DFT results

We ran r²SCAN on the 90 O atoms in amorphous In-Ga-Zn oxide (In:Ga:Zn = 2:1:3) (defect-free, quenched sample 5) (remark: not checked against measurements; a learned potential made the glass) and found that its initial-state σ(ΔEB) of O 1s across atoms is 0.32 eV, its most negative O 1s core-level binding-energy shift from the average (initial-state approximation) is -0.75 eV and its maximum initial-state O 1s binding-energy shift relative to the mean over these atoms is 0.69 eV.